GGA-PBE run on IrNiSi2 (space group Pmn21, No. 31), (100) surface, 7.0 Å slab finished: calculated band gap = 0.00 eV
GGA-PBEsol run on Zr4CN3 (space group C2/m) finished: E_form = -1.61 eV per atom
DFT-LDA run on ordered Mg0.25Cd0.25Hg0.25Zn0.25Te (space group I-4, No. 82), neutral zinc on the magnesium site, 32-atom supercell, referenced to the pure elements finished: energy of formation = 0.91 eV
GGA-PBEsol run on orthorhombic tridymite (silica) (space group C2221, No. 20), (110) surface, 4.4 Å slab finished: calculated band gap = 5.42 eV [measured: bulk SiO2 (phase not stated): band gap 9.0 eV (indirect)]
PBE+D3(BJ) run on ordered Na0.25Li0.75Cl (space group Pm-3m, No. 221) finished: highest Γ-point phonon frequency of the simulation cell = 299.8 cm⁻¹, mixing energy relative to NaCl and LiCl in the Fm-3m structure = 35.91 meV atom⁻¹
r²SCAN run on Li5Al4 (space group P-3m1, No. 164), (11-20) surface, 6.7 Å slab finished: electronic DOS in a window of about ±0.2 eV centered on the Fermi energy = 0.402 states/eV per atom
r²SCAN run on GaAl2Sb3 (space group P3m1, No. 156), phosphorus-on-antimony substitution (next to 1 Al and 3 Ga), 1 out of 12 finished: unit cell dimension a = 4.325 angstrom, length of lattice vector c = 10.56 angstrom, average bond length at the dopant site (4 nearest neighbors) = 2.457 angstrom, change in cell volume per atom = -2.743 %
r2SCAN+D3(BJ) run on LiBi (space group P4/mmm, No. 123), (110) surface, 11.8 Å slab (remark: doubtful: it includes the strain energy of another functional's geometry) finished: surface formation energy = 0.50 J m-2
GGA-PBE run on ordered Li3Sb0.5As0.5 (space group R-3m, No. 166) finished: calculated maximum bandgap in the neighbourhood of the Fermi energy = 0.831 eV, calculated energy separation between the highest filled and lowest empty states = 0.831 eV
GGA-PBEsol run on LiNbO3-type lithium tantalate, (11-20) surface, 7.7 Å slab finished: calculated band gap = 3.09 eV [measured: bulk LiTaO3 (R3c): band gap 4.8 eV]
HSE06@PBE run on wurtzite MgTe (space group P63mc), (10-10) surface, 7.9 Å film finished: calculated band gap = 3.29 eV [measured: bulk MgTe (β, wurtzite, P63mc): band gap 3.49 eV (direct)]
r²SCAN run on Pt3NiSi4 (space group P21/m, No. 11), (010) surface, 5.3 Å slab finished: surface formation energy = 1.63 J m-2